r²SCAN run on Rh2CoIn (Fm-3m), (110) face finished: surface energy σ = 1.57 J/m²
r²SCAN run on BaAg2Te2O8 (C2), (010) surface finished: surface energy σ = 0.40 J/m²
PBEsol run on Ti3BO (Cmcm), (131) face finished: surface energy σ = 2.40 J/m²
r²SCAN run on Li6Mn2ON2S (P4mm), (203) surface (remark: may be polar) finished: surface energy σ = 0.65 J/m²
r²SCAN run on Cu3GaIr4Os2Ta2S16 (I-42m), (112) face (remark: may be polar) finished: surface energy σ = 0.92 J/m²
r2SCAN+rVV10 run on VO(PO4) (P4/n), (001) surface finished: surface energy σ = 0.21 J/m²
r²SCAN run on Li2NiRh5B2 (P4/mbm), (210) face finished: surface energy σ = 1.80 J/m²
r²SCAN run on LuMg(NO3)5 (P1), (110) face finished: surface energy σ = 0.22 J/m²
r²SCAN run on Co15Ni2Pd (P-62m), (0001) face finished: surface energy σ = 1.94 J/m²
r²SCAN run on Cs4CI3 (R-3m), (0001) face finished: surface energy σ = 0.15 J/m²
r2SCAN+U run on TaMoO4 (I4_1md), (110) face finished: surface energy σ = 1.38 J/m²
r²SCAN run on SrMo5O8 (P2_1/c), (001) face finished: surface energy σ = 1.12 J/m²
r²SCAN run on FeInO3 (R32), (0001) face finished: surface energy σ = 1.24 J/m²
r2SCAN+U run on MnFe2O4 (Cmcm), (023) face finished: surface energy σ = 1.08 J/m²
r2SCAN+rVV10 run on Pm3TlC (Pm-3m), (100) face finished: surface energy σ = 1.14 J/m²
r²SCAN run on Cd3Cr9TeS15 (P1), (1-10) face finished: surface energy σ = 0.68 J/m²